DFT results

According to r²SCAN+rVV10, substitutional Ir on the Co site (IrCo) in TaCoAl5 (P4/mmm, tetragonal) (1/4 substitution) has a substitution energy of -0.99 eV.

At the PBEsol level, a (311) slab of AuIn2 (Fm-3m, cubic) (film thickness 5.9 Å) shows an E_surf of 0.87 J/m2.

According to MACE-MPA-0 (machine-learned potential), substitutional Cl on the Te site (ClTe) (site 1 of 6) in MgCd4HgTe6 (Cm, monoclinic) (1/18 substitution) has a substitution energy of -0.34 eV.

At the HSE06 level, NaBH3 (P-1, triclinic) shows a theoretical width of the largest electronic gap close to EF of 5.864 eV and a theoretical E_gap (HOMO-LUMO) of 5.864 eV.

According to HSE06, In substituting for Al (site 2 of 2) in Ga4Al4PAs7 (R3) (1 in 8) has a substitution energy of 0.55 eV.

According to PBEsol, a (10-10) film of Mn2AlO6 (about 8 Å thick (on the ordered crystal's own axes), with Fe for the outermost Mn) has a total magnetic moment per atom of 0.45 μB/atom.

At the r2SCAN level, In2Al2P3As (Cm, monoclinic) shows a lattice constant a of 13.50 angstrom, a lattice parameter b of 4.052 angstrom and a c lattice constant of 7.017 angstrom.

According to PBEsol, a neutral Nb-on-Ta antisite in TaNbW6 (Cmmm) (32-atom cell, from the pure elements) has a ΔEf of 0.11 eV.